DFT results

[PBEsol on r²SCAN geometries] (111) face of silicon with F at a coverage of 7.8 nm⁻² substituting for H in an original termination of one H per outermost atom, recoil ejection of F from the surface, topmost F, bonded to 1 surface Si atom, initial velocity along the outward normal, 1.15 nm² supercell, T = 0 K (remark: the same calculation in r2SCAN missed its lab check on differences between elements' cohesive energies): energy required to fully detach neutral F without re-optimisation of any atomic positions = 6.10 eV
[RPBE on r²SCAN geometries] H-passivated Si₀.₅Ge₀.₅(100)-2×1 (one H on every dimer atom) after an uptake of 4.9 HCl/nm², recoil ejection of Cl from the surface, topmost Cl, bonded to 1 surface Si atom, initial velocity along the outward normal, 1.22 nm² supercell, T = 0 K (remark: not checked against measurements): energy required to fully detach neutral Cl without re-optimisation of any atomic positions = 4.16 eV
[r²SCAN+rVV10 on r²SCAN geometries] rearranged form of amorphous SiO2 with F, recoil ejection of O from the surface, momentum imparted along the outward normal to O lying 0.80 Å below the uppermost atom and held to the surface by 2 O-Si bonds, 1.45 nm² surface cell at 0 K (remark: not checked against measurements; a learned potential made the glass): energy required to fully detach neutral O without re-optimisation of any atomic positions = 9.51 eV
[DFT-r2SCAN] initially bare W(110), then modified (added O: 1.2 per nm²), recoil ejection of O from the surface, kick along the outward normal to the O atom, which has 3 O-W bonds to the surface and is outermost, 0.85 nm² cell at 0 K (remark: this method missed its lab check on differences between elements' cohesive energies): energy required to fully detach neutral O without re-optimisation of any atomic positions = 7.34 eV
[RPBE on r²SCAN geometries] restructured amorphous Si₃N₄ with fluorine and NH, recoil ejection of N from the surface, momentum imparted along the outward normal to N lying 1.35 Å below the uppermost atom and held to the surface by 3 N-Si bonds, 1.16 nm² surface cell at 0 K (remark: not checked against measurements; a learned potential made the glass): energy required to fully detach neutral N without re-optimisation of any atomic positions = 9.01 eV
[DFT-r2SCAN] pristine Cu(111) after an uptake of 6.1 Br atoms nm⁻², recoil ejection of Br from the surface, T = 0 K, cell area A = 0.66 nm², outward recoil ⊥ surface, outermost Br bound to 3 substrate Cu atoms (remark: this method missed its lab check on differences between elements' cohesive energies): energy required to fully detach neutral Br without re-optimisation of any atomic positions = 3.25 eV
[HSE06 on r²SCAN geometries] bare α-Al2O3(0001), recoil ejection of O from the surface, kick 25° from the outward normal at a random open azimuth to the O atom, which has 3 O-Al bonds to the surface and lies 0.14 Å below the highest atom, 1.37 nm² cell at 0 K (remark: not checked against measurements): energy required to fully detach neutral O without re-optimisation of any atomic positions = 8.97 eV